Simulation summary

r2SCAN predicts that Ba2Fe2O5 (P4/mmm) (spins up-up-down-down) (remark: doubtful) has an energy relative to the parallel start of -100.8 meV per Fe atom.